{"formula": "LuPt2Si2", "sg": "I4/mmm, tetragonal", "xc": "HSEsol", "N(E) within ~0.2 eV of EF [states/eV per atom]": 0.433}
{"formula": "RhNi7", "sg": "Fm-3m, cubic", "xc": "PET-OMat-S (machine-learned potential)", "remark": "without LO-TO splitting", "top zone-centre optical mode [cm-1]": 299}
{"formula": "ZnCo3Ge2", "sg": "P6/mmm", "xc": "HSE03", "computed electronic band gap [eV]": 0.00}
{"formula": "CuSc2O", "sg": "R3m, rhombohedral", "xc": "SevenNet-l3i5 (machine-learned potential)", "remark": "doubtful: it relaxed to a cell whose proportions differ from the given one's by over 8%", "compression modulus [GPa]": 179}
{"formula": "TiTaMo2Ge2", "sg": "P4mm, tetragonal", "xc": "DFT-PBEsol", "N(E) within ~0.2 eV of EF [states/eV per atom]": 0.730}
{"formula": "HgZn2SSe2", "sg": "Imm2, orthorhombic", "xc": "DFT-PBEsol", "lowest zone-centre optic mode frequency (negative when imaginary) [cm-1]": 31.85, "directionally averaged lattice thermal conductivity κL at 300 K [W/m·K]": 2.822, "orientation-averaged phonon thermal conductivity at 300 K for isotopically pure material [W/m·K]": 2.871}
{"formula": "TaNbMo8", "sg": "Cmmm", "case": "+2% biaxial strain in the (001) plane, other dimensions held", "xc": "r²SCAN+SOC", "ΔE vs. the undeformed cell [meV atom⁻¹]": 21.34, "average in-plane normal stress (+ tensile, − compressive) [GPa]": 10.29}
{"formula": "Cd2Zn3Te5", "sg": "R3m, rhombohedral", "xc": "hybrid DFT (HSE06)", "computed electronic band gap [eV]": 1.71, "measured": "Cd0.4Zn0.6Te (alloy, zincblende, F-43m): optical gap 1.7 eV (film, direct, thermally evaporated, annealed at 400 C in Ar, UV-VIS-NIR spectroscopy)"}
{"formula": "Cs2Ga2SeTe3", "sg": "C2, monoclinic", "xc": "DFT-PBEsol", "cell volume per atom [Å^3/atom]": 36.8}
{"formula": "Ta2Pd", "sg": "I4/mmm", "xc": "optB86b-vdW", "ΔEf [eV/atom]": -0.23}
{"formula": "Sc2AlN3", "sg": "P-3m1, trigonal", "xc": "PET-OMAD-S (machine-learned potential)", "compression modulus [GPa]": 221}
{"formula": "CaNbNO2", "sg": "P4mm, tetragonal", "xc": "PET-OMAD-S (machine-learned potential)", "cell volume per atom [Å^3/atom]": 13.4}
{"formula": "CsRbCdZrO4", "sg": "I-4, tetragonal", "xc": "DFT (r2SCAN)", "cell volume per atom [Å^3/atom]": 21.3}
{"formula": "LaZn4Pd", "sg": "F-43m, cubic", "xc": "DFT (LDA)", "ΔEf [eV/atom]": -0.32}
{"formula": "HfTiNbPd", "sg": "Cmm2, orthorhombic", "xc": "hybrid DFT (HSE06)", "computed electronic band gap [eV]": 0.00}
{"formula": "Nb4B2SnTe", "sg": "P-6m2", "case": "+2.4% uniaxial strain along [11-20]", "xc": "DFT (r2SCAN)", "N(E) within ~0.2 eV of EF [states/eV per atom]": 0.380, "ΔE vs. the undeformed cell [meV atom⁻¹]": 5.232, "stress along the uniaxial loading direction (positive for tension) [GPa]": 4.220}
{"formula": "Au3AgCu2", "sg": "P4/mmm, tetragonal", "xc": "EAM (force field)", "lowest zone-centre optic mode frequency (negative when imaginary) [cm-1]": 49.31}
{"formula": "Zr3Sn", "sg": "Pm-3m, cubic", "xc": "optB88-vdW", "N(E) within ~0.4 eV of EF [states/eV per atom]": 1.262}
{"formula": "Ca5Sb2OTe", "sg": "P4/mmm, tetragonal", "xc": "DFT-PBEsol", "ΔEf [eV/atom]": -1.66}
{"formula": "MnSnF6", "sg": "R-3, rhombohedral", "xc": "DFT-PBEsol", "remark": "not the ground state; without LO-TO splitting", "top zone-centre optical mode [cm-1]": 541}
{"formula": "MgZn4SSe4", "sg": "R3m, rhombohedral", "xc": "DFT-PBEsol", "computed electronic band gap [eV]": 1.42}
{"formula": "Ba2IrH5", "sg": "I4mm, tetragonal", "xc": "DFT-PBEsol", "second-order elastic constant C33 [GPa]": 73.84, "second-order elastic constant C44 [GPa]": 15.24, "VRH Poisson's ratio": 0.296, "polycrystalline P-wave velocity [km s⁻¹]": 3.189, "polycrystalline transverse sound velocity [km s⁻¹]": 1.717, "Debye temperature ΘD from the average sound velocity [K]": 227.8}
{"formula": "MgCuGa", "sg": "I4mm, tetragonal", "xc": "HSEsol", "computed electronic band gap [eV]": 0.00}
{"formula": "CaRu2P2", "sg": "I4/mmm, tetragonal", "xc": "BEEF-vdW", "cell volume per atom [Å^3/atom]": 16.4}